DFT results

[PBE linear response] Fe4HfSc in F-43m, No. 216, transition: Curie: linear-response Curie–Weiss temperature Θ_CW = 1143 K, energy width of the spin-wave dispersion from a linear-response (LR) calculation = 563 meV, linear-response spin-wave stiffness constant = 586 meV Å²
[r2SCAN linear response] TlMnRhSe3 in R3m, transition: Néel: linear-response Curie–Weiss temperature Θ_CW = -727 K
[r2SCAN linear response] HRbS2V2 in P4/mmm, No. 123, transition: Néel: linear-response Curie–Weiss temperature Θ_CW = -1362 K, energy width of the spin-wave dispersion from a linear-response (LR) calculation = 424 meV, spin-wave velocity (linear response) = 117.2 km/s
[r2SCAN linear response] RbMn2Zn2As3 in P-4m2, transition: Néel: linear-response Curie–Weiss temperature Θ_CW = -978 K, energy width of the spin-wave dispersion from a linear-response (LR) calculation = 91 meV